DFT results

fluorite-type AuAl2, structure optimized with r2SCAN by LAK + Boltzmann transport with a constant relaxation time (remark: the same calculation in r2SCAN missed its lab check on Hall coefficients for a constant mean free path) → normal Hall coefficient at 295 K (low field, negative for n-type conduction) 1.60 ×10⁻¹⁰ m³/C
monoclinic HfO2 in P21/c, La on Hf's site next to a vacancy of O, on the O site with 3 Hf neighbours at a mean 2.08 Å, net spin 1 μB at charge 0 and 0 μB at charge -1 by r2SCAN + one-dimensional multiphonon theory with HSE06 coupling (remark: other routes probably dominate; such values missed their lab check badly, and real capture can be far faster) → direct NMP electron capture cross section, 300 K, charge state 0 1e-16 cm²
wurtzite AlN in P63mc, H-O pair (H_i–O_N), charge 0, Cs symmetry, local vibrational mode: the highest of 3 by r²SCAN → harmonic vibrational frequency 1948 cm-1, harmonic frequency with the defect's H replaced by D 1393 cm-1
C on Te's site in free-standing monolayer GaTe by HSE06 (remark: such sites, shapes and spins missed their lab check) → overall spin moment when the charge is +1 1 Bohr magnetons, minimum C–Ga distance for defect charge +1 1.94 Å, Bader net charge on carbon in charge state +1 -1.47 e, overall spin moment when the charge is 0 0.0 Bohr magnetons, minimum C–Ga distance for defect charge 0 1.93 Å, Bader net charge on carbon in charge state 0 -1.47 e